When the recoil ejection of Br from the surface of p(2×2)-reconstructed Si(100) slab (initially adsorbate-free, tilted dimers) with Br added at a surface density of 10.2 nm⁻² (kick along the outward normal to the Br atom, which has 1 Br-Si bond to the surface and is outermost, 1.18 nm² cell at 0 K, one trajectory after a recoil of 3.014 eV, the departing fragment being the kicked atoms with any ligands that hung on them, less any that have broken away) is calculated with r2SCAN molecular dynamics, the rise of the leaving fragment at t = 21.94 fs is 0.57 Å, the rise of the leaving fragment at t = 41.2 fs is 1.01 Å, the rise of the leaving fragment at t = 72.99 fs is 1.55 Å, the rise of the leaving fragment at t = 112.74 fs is 2.02 Å, the rise of the leaving fragment at t = 220.06 fs is 2.51 Å and the rise of the leaving fragment at t = 295.57 fs is 3.02 Å.
When the recoil ejection of HfBr from the surface of hydroxylated monoclinic HfO2(-111), with 2.3 terminal OH and 2.3 bridging OH per nm², then modified (OH replaced by Br: 3.1 per nm²) (kick along the outward normal to the group HfBr as a whole with ligands that it shared with its neighbours, which has 5 Hf-O, 1 Hf-Br and 1 Br-Hf bonds to the surface and whose Hf lies 2.05 Å below the highest atom, 1.31 nm² cell at 0 K, one trajectory after a recoil of 23.82 eV, the departing fragment being the kicked atoms with any ligands that hung on them, less any that have broken away) is calculated with r2SCAN molecular dynamics, the rise of the leaving fragment at t = 127.3 fs is 3.50 Å, the rise of the leaving fragment at t = 182.8 fs is 4.01 Å, the rise of the leaving fragment at t = 238.3 fs is 4.51 Å and the rise of the leaving fragment at t = 284.8 fs is 5.01 Å.
When the recoil ejection of Si from the surface of reconstructed adsorbate-free β-Si3N4(0001) (kick 25° from the outward normal at a random open azimuth to the Si atom, which has 3 Si-N bonds to the surface and lies 0.66 Å below the highest atom, 1.50 nm² cell at 0 K, one trajectory after a recoil of 19.74 eV, the departing fragment being the kicked atoms with any ligands that hung on them, less any that have broken away) is calculated with r2SCAN molecular dynamics, the rise of the leaving fragment at t = 44.63 fs is 3.53 Å, the rise of the leaving fragment at t = 58.71 fs is 4.00 Å, the rise of the leaving fragment at t = 76.83 fs is 4.52 Å and the rise of the leaving fragment at t = 93.91 fs is 5.02 Å.
We ran r2SCAN molecular dynamics on the recoil ejection of Cl from the surface of rearranged form of amorphous SiO2 with OH, then modified (added HCl: 2.8 per nm²) (kick along the outward normal to the Cl atom, which has no covalent bonds to the surface and lies 0.25 Å below the highest atom, 1.45 nm² cell at 0 K, one trajectory after a recoil of 1.915 eV, the departing fragment being the kicked atoms with any ligands that hung on them, less any that have broken away) (remark: may be off, as the trajectory didn't conserve energy well; a learned potential made the glass) and found that its rise of the leaving fragment at t = 16.3 fs is 0.51 Å, its rise of the leaving fragment at t = 34.3 fs is 1.02 Å, its rise of the leaving fragment at t = 55.3 fs is 1.50 Å, its rise of the leaving fragment at t = 88.3 fs is 2.01 Å, its rise of the leaving fragment at t = 119.8 fs is 2.52 Å and its rise of the leaving fragment at t = 149.8 fs is 3.01 Å.